Formula; Case; Theory; Remark; Result
amorphous Ga2O3; "H atom (neighbours Ga at 1.56 Å (which has 3 O); nearest O at 2.79 and 2.85 Å) at an O vacancy holding one H (charge 0; as H on metal; the missing O was bonded to 3 Ga; nearest metals Ga at 1.9 Å, Ga at 2.1 Å, Ga at 2.3 Å, Ga at 3.1 Å and Ga at 3.1 Å)"; HSE06 on r²SCAN geometries; "a learned potential made the glass; this form is never the stable one in HSE06"; local s spin magnetization inside the PAW sphere 0.002 electrons
amorphous oxide with a metal composition of In:Ga:Zn = 4:1:1; "In atom (neighbours O at 2.12, 2.15, 2.17, 2.26 and 2.30 Å; nearest metal Ga at 3.23 Å; 1.9 Å from the defect) at an O vacancy with one H 2.0 Å away (charge 0; as H on metal; the missing O was bonded to 3 In and 1 Zn; the metals nearest to the vacant site are In at 1.9 Å, Ga at 1.9 Å, In at 2.5 Å, In at 3.0 Å and Zn at 3.0 Å)"; HSE06 on r²SCAN geometries; "a learned potential made the glass; the structure isn't a minimum in HSE06; it may ionize in a larger cell; this form is never the stable one in HSE06"; "local s spin magnetization inside the PAW sphere 0.048 electrons; p-electron spin moment of the atom within its PAW sphere 0.041 electrons; d spin density integrated over the atom's PAW sphere 0.012 electrons"
amorphous In-Zn oxide (In:Zn = 1:5); "Zn atom (neighbours O at 1.88, 1.93 and 2.02 Å; nearest metal In at 2.79 Å; 2.87 Å from the defect) at an O vacancy holding one H (charge 0; as H on metal; the missing O was bonded to 2 In and 1 Zn; nearest metals Zn at 2.0 Å, In at 2.1 Å, In at 2.6 Å, Zn at 2.8 Å and Zn at 3.0 Å)"; HSE06 on r²SCAN geometries; "a learned potential made the glass; it may ionize in a larger cell; this form is never the stable one in HSE06"; "local s spin magnetization inside the PAW sphere 0.047 electrons; p-electron spin moment of the atom within its PAW sphere 0.057 electrons; d spin density integrated over the atom's PAW sphere 0.010 electrons"
amorphous In-Ga-Zn oxide (In:Ga:Zn = 2:3:1); "In atom (neighbours O at 2.07, 2.08, 2.11, 2.14 and 2.19 Å; nearest metal Ga at 3.14 Å; 5.97 Å from the defect) at an O vacancy with one H 6.0 Å away (charge 0; as H on metal; the missing O was bonded to 1 In and 2 Ga; the metals nearest to the vacant site are In at 2.0 Å, Zn at 2.2 Å, Ga at 2.5 Å, Ga at 3.0 Å and In at 3.1 Å)"; HSE06 on r²SCAN geometries; "a learned potential made the glass; this form is never the stable one in HSE06"; "local s spin magnetization inside the PAW sphere 0.001 electrons; p-electron spin moment of the atom within its PAW sphere -0.001 electrons; d spin density integrated over the atom's PAW sphere 0.000 electrons"
gallium zinc oxide (amorphous, 1 Ga per 2 Zn); "Zn atom (neighbours O at 1.90, 2.00, 2.05 and 2.16 Å; nearest metal Zn at 2.78 Å; 5.09 Å from the defect) at an O vacancy holding one H (charge 0; as H on metal; the missing O was bonded to 1 Ga and 3 Zn; nearest metals Ga at 2.0 Å, Zn at 2.0 Å, Zn at 2.3 Å, Zn at 2.4 Å and Ga at 3.6 Å)"; DFT (r2SCAN); "a learned potential made the glass; this form is never the stable one in HSE06"; "local s spin magnetization inside the PAW sphere 0.002 electrons; p-electron spin moment of the atom within its PAW sphere 0.001 electrons; d spin density integrated over the atom's PAW sphere 0.001 electrons"
amorphous InGaZnO4 of low density (5.24 g/cm³); "Ga atom (neighbours O at 1.83, 1.83 and 1.84 Å; nearest metal Zn at 2.89 Å; 1.68 Å from the defect) with the most spin in its sphere at an O vacancy with one H 2.5 Å away (charge 0; as H on metal; the missing O was bonded to 1 Ga and 2 Zn; the metals nearest to the vacant site are Ga at 1.7 Å, Zn at 1.8 Å, Zn at 2.2 Å, Ga at 3.5 Å and Zn at 3.6 Å)"; LAK on r²SCAN geometries; "a learned potential made the glass; this form is never the stable one in HSE06"; "local s spin magnetization inside the PAW sphere 0.054 electrons; p-electron spin moment of the atom within its PAW sphere 0.083 electrons; d spin density integrated over the atom's PAW sphere 0.010 electrons"
amorphous In-Ga-Zn oxide (In:Ga:Zn = 1:1:2); "Ga atom (neighbours O at 1.82, 1.88 and 1.91 Å; nearest metal Zn at 2.89 Å; 4.85 Å from the defect) with the most spin in its sphere at an O vacancy (charge +1; the missing O was bonded to 2 Ga and 1 Zn; nearest metals Ga at 1.9 Å, Zn at 2.3 Å, Ga at 2.4 Å, Zn at 3.1 Å and Ga at 3.5 Å)"; DFT (r2SCAN); "a learned potential made the glass; this form is never the stable one in HSE06"; "local s spin magnetization inside the PAW sphere 0.100 electrons; p-electron spin moment of the atom within its PAW sphere 0.090 electrons; d spin density integrated over the atom's PAW sphere 0.012 electrons"
amorphous In-Ga-Zn oxide (In:Ga:Zn = 2:1:1); "In atom (neighbours O at 2.02, 2.08, 2.20 and 2.24 Å; H at 2.28 Å; nearest metal In at 3.03 Å; 2.13 Å from the defect) at an O vacancy holding one H (charge 0; as H on metal; the missing O was bonded to 3 In and 1 Zn; nearest metals In at 2.0 Å, In at 2.1 Å, In at 2.4 Å, Zn at 2.5 Å and Zn at 3.5 Å)"; HSE06 on r²SCAN geometries; "a learned potential made the glass; it may ionize in a larger cell; this form is never the stable one in HSE06"; "local s spin magnetization inside the PAW sphere 0.037 electrons; p-electron spin moment of the atom within its PAW sphere 0.030 electrons; d spin density integrated over the atom's PAW sphere 0.009 electrons"
gallium zinc oxide (amorphous, 2 Ga per 1 Zn); "O atom (neighbours Ga at 1.86 Å (which has 4 O), Ga at 1.89 Å (3 O), Zn at 1.98 Å (4 O); 3.79 Å from the defect) at an O vacancy holding one H (charge 0; as H on metal; the missing O was bonded to 2 Ga and 1 Zn; nearest metals Ga at 1.8 Å, Ga at 1.9 Å, Zn at 3.3 Å, Ga at 3.3 Å and Ga at 3.3 Å)"; LAK on r²SCAN geometries; "a learned potential made the glass; the structure isn't a minimum in HSE06; it may ionize in a larger cell; this form is never the stable one in HSE06"; "local s spin magnetization inside the PAW sphere 0.010 electrons; p-electron spin moment of the atom within its PAW sphere 0.058 electrons"
amorphous oxide with a metal composition of In:Ga:Zn = 1:3:6; "In atom (neighbours O at 2.04, 2.08, 2.17, 2.20 and 2.25 Å; nearest metal Ga at 3.11 Å; 2.75 Å from the defect) at an O vacancy holding one H (charge 0; as H on metal; the missing O was bonded to 1 In, 2 Ga and 1 Zn; nearest metals Zn at 1.7 Å, Ga at 1.9 Å, Ga at 2.3 Å, In at 2.7 Å and Ga at 3.2 Å)"; LAK on r²SCAN geometries; "a learned potential made the glass; it may ionize in a larger cell; this form is never the stable one in HSE06"; "local s spin magnetization inside the PAW sphere 0.006 electrons; p-electron spin moment of the atom within its PAW sphere 0.000 electrons; d spin density integrated over the atom's PAW sphere 0.000 electrons"
amorphous oxide with a metal composition of In:Ga:Zn = 3:1:1; "O atom (neighbours Ga at 1.92 Å (which has 3 O), Zn at 1.96 Å (4 O), In at 2.06 Å (5 O), In at 2.31 Å (5 O); 2.42 Å from the defect) at an O vacancy with one H 2.9 Å away (charge 0; as H on metal; the missing O was bonded to 2 In, 1 Ga and 1 Zn; the metals nearest to the vacant site are Ga at 1.6 Å, In at 2.2 Å, In at 2.3 Å, Zn at 2.4 Å and Ga at 3.2 Å)"; HSE06 on r²SCAN geometries; "a learned potential made the glass; the structure isn't a minimum in HSE06; it may ionize in a larger cell; this form is never the stable one in HSE06"; "local s spin magnetization inside the PAW sphere 0.008 electrons; p-electron spin moment of the atom within its PAW sphere 0.068 electrons"
amorphous In-Zn oxide (In:Zn = 2:1); "H atom (neighbours Zn at 1.66 Å (which has 4 O), Zn at 1.91 Å (4 O), In at 2.35 Å (4 O); nearest O at 2.60 and 2.82 Å) at an O vacancy holding one H (charge 0; as H on metal; the missing O was bonded to 2 In and 1 Zn; nearest metals In at 2.1 Å, In at 2.2 Å, Zn at 2.8 Å, In at 3.5 Å and Zn at 3.7 Å)"; HSE06 on r²SCAN geometries; "a learned potential made the glass; it may ionize in a larger cell; this form is never the stable one in HSE06"; local s spin magnetization inside the PAW sphere 0.007 electrons
amorphous In-Ga-Zn oxide (In:Ga:Zn = 2:1:3); "Zn atom (neighbours O at 1.94, 1.95, 1.97 and 2.06 Å; nearest metal In at 3.06 Å; 2.56 Å from the defect) at an O vacancy with one H 2.1 Å away (charge 0; as H on metal; the missing O was bonded to 2 In, 1 Ga and 1 Zn; the metals nearest to the vacant site are In at 1.7 Å, In at 1.8 Å, Ga at 2.5 Å, Zn at 2.6 Å and Zn at 3.2 Å)"; HSE06 on r²SCAN geometries; "a learned potential made the glass; this form is never the stable one in HSE06"; "local s spin magnetization inside the PAW sphere -0.002 electrons; p-electron spin moment of the atom within its PAW sphere -0.002 electrons; d spin density integrated over the atom's PAW sphere 0.003 electrons"
amorphous In-Ga-Zn oxide (In:Ga:Zn = 3:1:2); "Ga atom (neighbours O at 1.86, 1.88, 1.94 and 2.30 Å; nearest metal Ga at 2.97 Å; 1.69 Å from the defect) with the most spin in its sphere at an O vacancy with one H 2.7 Å away (charge 0; as H on metal; the missing O was bonded to 1 In, 1 Ga and 2 Zn; the metals nearest to the vacant site are Ga at 1.7 Å, In at 2.0 Å, Zn at 2.8 Å, Zn at 3.0 Å and Zn at 3.0 Å)"; DFT (r2SCAN); "a learned potential made the glass; it may ionize in a larger cell; this form is never the stable one in HSE06"; "local s spin magnetization inside the PAW sphere 0.094 electrons; p-electron spin moment of the atom within its PAW sphere 0.099 electrons; d spin density integrated over the atom's PAW sphere 0.008 electrons"
amorphous oxide with a metal composition of In:Ga:Zn = 1:1:4; "O atom (neighbours Ga at 1.87 Å (which has 3 O), Zn at 1.95 Å (4 O), Zn at 1.95 Å (4 O); 3.22 Å from the defect) at an O vacancy with one H 2.5 Å away (charge 0; as H on metal; the missing O was bonded to 1 In, 1 Ga and 2 Zn; the metals nearest to the vacant site are Ga at 1.8 Å, Zn at 2.1 Å, In at 2.4 Å, Zn at 2.5 Å and Ga at 3.3 Å)"; LAK on r²SCAN geometries; "a learned potential made the glass; this form is never the stable one in HSE06"; "local s spin magnetization inside the PAW sphere 0.006 electrons; p-electron spin moment of the atom within its PAW sphere 0.069 electrons"
amorphous oxide with a metal composition of In:Ga:Zn = 1:4:1; "O atom (neighbours Ga at 1.84 Å (which has 4 O), Ga at 1.85 Å (3 O), Zn at 1.97 Å (4 O); 3.04 Å from the defect) at an O vacancy with one H 4.3 Å away (charge 0; as H on metal; the missing O was bonded to 3 Ga; the metals nearest to the vacant site are Ga at 1.7 Å, Zn at 2.0 Å, In at 2.1 Å, Ga at 3.1 Å and Zn at 3.4 Å)"; LAK on r²SCAN geometries; "a learned potential made the glass; this form is never the stable one in HSE06"; "local s spin magnetization inside the PAW sphere 0.006 electrons; p-electron spin moment of the atom within its PAW sphere 0.078 electrons"
indium gallium oxide (amorphous, 1 In per 5 Ga); "O atom (neighbours Ga at 1.86 Å (which has 5 O), Ga at 1.91 Å (4 O), Ga at 1.97 Å (6 O); 2.93 Å from the defect) at an O vacancy with one H 3.3 Å away (charge 0; as H on metal; the missing O was bonded to 3 Ga; the metals nearest to the vacant site are Ga at 1.4 Å, Ga at 1.8 Å, Ga at 2.2 Å, Ga at 3.2 Å and Ga at 3.6 Å)"; DFT (r2SCAN); "a learned potential made the glass; this form is never the stable one in HSE06"; "local s spin magnetization inside the PAW sphere 0.005 electrons; p-electron spin moment of the atom within its PAW sphere 0.065 electrons"
gallium zinc oxide (amorphous, 5 Ga per 1 Zn); "O atom (neighbours Ga at 1.82 Å (which has 3 O), Ga at 1.82 Å (4 O), Zn at 2.17 Å (4 O); 2.9 Å from the defect) at an O vacancy with one H 2.3 Å away (charge 0; as H on metal; the missing O was bonded to 3 Ga; the metals nearest to the vacant site are Ga at 1.8 Å, Ga at 2.0 Å, Ga at 2.2 Å, Ga at 3.1 Å and Zn at 3.4 Å)"; DFT (r2SCAN); "a learned potential made the glass; this form is never the stable one in HSE06"; "local s spin magnetization inside the PAW sphere 0.004 electrons; p-electron spin moment of the atom within its PAW sphere 0.057 electrons"
amorphous In-Ga oxide (In:Ga = 1:2); "O atom (neighbours Ga at 1.79 Å (which has 4 O), In at 2.06 Å (4 O), In at 2.19 Å (6 O); 2.96 Å from the defect) at an O vacancy (charge +1; the missing O was bonded to 1 In and 2 Ga; nearest metals Ga at 2.0 Å, In at 2.0 Å, Ga at 2.5 Å, Ga at 3.0 Å and Ga at 3.4 Å)"; HSE06 on r²SCAN geometries; "a learned potential made the glass; this form is never the stable one in HSE06"; "local s spin magnetization inside the PAW sphere 0.007 electrons; p-electron spin moment of the atom within its PAW sphere 0.048 electrons"
indium zinc oxide (amorphous, 5 In per 1 Zn); "In atom (neighbours O at 2.05, 2.18, 2.18, 2.18 and 2.41 Å; nearest metal Zn at 3.18 Å; 6.72 Å from the defect) at an O vacancy holding one H (charge 0; as H on metal; the missing O was bonded to 3 In; nearest metals In at 2.1 Å, In at 2.1 Å, In at 2.2 Å, In at 3.1 Å and Zn at 3.5 Å)"; HSE06 on r²SCAN geometries; "a learned potential made the glass; the structure isn't a minimum in HSE06; it may ionize in a larger cell; this form is never the stable one in HSE06"; "local s spin magnetization inside the PAW sphere 0.005 electrons; p-electron spin moment of the atom within its PAW sphere 0.002 electrons; d spin density integrated over the atom's PAW sphere 0.001 electrons"
gallium zinc oxide (amorphous, 1 Ga per 1 Zn); "H atom (neighbours Zn at 1.69 Å (which has 3 O), Ga at 1.70 Å (3 O); nearest O at 2.59 and 2.82 Å) at an O vacancy holding one H (charge 0; as H on metal; the missing O was bonded to 2 Ga and 2 Zn; nearest metals Zn at 1.8 Å, Ga at 2.1 Å, Zn at 2.6 Å, Ga at 2.8 Å and Zn at 3.1 Å)"; DFT (r2SCAN); "a learned potential made the glass; it may ionize in a larger cell; this form is never the stable one in HSE06"; local s spin magnetization inside the PAW sphere 0.003 electrons
gallium zinc oxide (amorphous, 1 Ga per 5 Zn); "Zn atom (neighbours O at 1.92, 1.98, 2.02 and 2.06 Å; nearest metal Zn at 2.70 Å; 7.05 Å from the defect) at an O vacancy holding one H (charge 0; as H on metal; the missing O was bonded to 2 Ga and 1 Zn; nearest metals Ga at 1.9 Å, Ga at 2.1 Å, Zn at 2.5 Å, Zn at 2.8 Å and Zn at 2.8 Å)"; DFT (r2SCAN); "a learned potential made the glass; it may ionize in a larger cell; this form is never the stable one in HSE06"; "local s spin magnetization inside the PAW sphere 0.002 electrons; p-electron spin moment of the atom within its PAW sphere 0.000 electrons; d spin density integrated over the atom's PAW sphere 0.000 electrons"
indium zinc oxide (amorphous, 1 In per 1 Zn); "Zn atom (neighbours O at 1.91, 1.93 and 2.00 Å; nearest metal Zn at 2.78 Å; 2.27 Å from the defect) at an O vacancy holding one H (charge 0; as H on metal; the missing O was bonded to 1 In and 2 Zn; nearest metals Zn at 1.6 Å, In at 2.1 Å, Zn at 2.3 Å, In at 2.9 Å and Zn at 3.4 Å)"; LAK on r²SCAN geometries; "a learned potential made the glass; this form is never the stable one in HSE06"; "local s spin magnetization inside the PAW sphere 0.023 electrons; p-electron spin moment of the atom within its PAW sphere 0.038 electrons; d spin density integrated over the atom's PAW sphere 0.015 electrons"